Calculated properties

r2SCAN gives La₂NiRh₂ (space group Cmce) a heat of formation of -0.61 eV atom⁻¹.
r2SCAN gives Y8PdGa2 (space group C2/m) an elastic modulus c44 of 41.9 GPa, an elastic modulus c55 of 16.2 GPa, an elastic modulus c66 of 37.9 GPa, an elastic modulus c15 of 5.7 GPa, an elastic modulus c25 of -3.1 GPa and an elastic modulus c35 of -7.9 GPa.
r2SCAN predicts that V6RhSn (space group Pm-3) (remark: With all its spins parallel, the crystal lies 2.4 meV per spin above this order in r2SCAN, which is far less than in the model. So its spins don't follow the model, and none of these values can be relied on) has a mean V spin magnetic moment including the spin polarization it induces of 0.60 μ_B.
r²SCAN+U gives La₂CoO₅ (space group P1) an occupation n_2p per O atom of 4.8 and a centroid of the occupied O 2p PDOS (E_VBM = 0) of -1.99 eV.
r2SCAN predicts that Mg₆AgSn (space group P6̄m2) has a density of states at the Fermi energy of 0.30 per eV per atom.
r²SCAN+U gives Bi₂NiInO₆ (space group Pc) an absolute local spin moment on Ni including SOC of 1.69 μ_B.
r2SCAN gives ZrPd2Pt5 (space group I4/mmm) an elastic modulus c11 of 277 GPa, an elastic modulus c12 of 208 GPa, an elastic modulus c13 of 189 GPa, an elastic modulus c33 of 291 GPa, an elastic modulus c44 of 98.5 GPa and an elastic modulus c66 of 98.9 GPa.
r2SCAN gives Sc₄Mg (space group I4/m) an occupation n_3d per Sc atom of 1.9 and a mean energy of the filled scandium 3d states measured from the Fermi level of -0.83 eV.